We ran r2SCAN+rVV10 on the reaction [C3H5O]* + MoCl5 → Cl* + [C3H5O]MoCl4 at a full inhibitor layer of acetone (bound by acetone → C3H5O* + ½ H2; 4.7 per nm²) on clean (110) surface of tungsten (A = 1.48 nm² per cell) and found that its r‡(Mo–O) for the reacting atoms is 3.02 Å, its r‡(Mo–Cl) for the reacting atoms is 2.73 Å and its r‡(Cl–W) for the reacting atoms is 3.66 Å. When the reaction Ru(EtCp)* + H2 → RuH* + EtCpH on hydroxylated monoclinic ZrO2(-111), with 4.5 bridging OH per nm², carrying the product of O-H* + Ru(EtCp)(NC4H4) → O-Ru(EtCp)* + pyrrole (supercell area 1.33 nm², p<sub>gas</sub> = 10 Pa) is calculated with transition-state theory on r2SCAN+rVV10 (remark: not checked against measurements; a lower path may exist; the precursor's own reaction is doubtful; the products lie above the transition state; the saddle covers only an earlier part of the step; with estimated vibrations), the log10(ν / s⁻¹) of the reaction out of the adsorbed state at 250 °C is 11.7. We ran r2SCAN+rVV10 on tricarbonyl(2,3-dimethylbutadiene)ruthenium adsorbed on monoclinic HfO<sub>2</sub>(-111) hydroxylated to 2.3 OH/nm² at terminal sites and 2.3 OH/nm² at bridging sites (A = 1.31 nm² per cell) and found that its shortest oxygen–hafnium distance, from the molecule to the surface is 2.48 Å and its net Bader charge of the adsorbed molecule is 0.01 e. We ran r2SCAN+rVV10 on the reaction Ru(EtCp)2 → C14H17Ru* + H* (by C-H scission; Ru(EtCp)2 = bis(ethylcyclopentadienyl)ruthenium) at a full inhibitor layer of acetone (bound by acetone → C3H5O* + ½ H2; 4.4 per nm²) on clean (0001) surface of ruthenium (A = 1.57 nm² per cell) (remark: not checked against measurements; a spectator ligand has slipped on or left its metal; an unconfirmed saddle; the inhibitors move aside, over an unknown barrier) and found that its apparent activation energy relative to the separated reactants is 2.23 eV, its barrier height measured from the adsorbed state is 3.05 eV and its E<sub>TS</sub>(inhibited) − E<sub>TS</sub>(uninhibited), each at its best site is 4.53 eV.